Simulation summary

Within r2SCAN+rVV10, the (100) Au3Al(NO2)4(NO3)16 surface in P-1, no. 2 is found to have an E_surf of 0.2 J/m².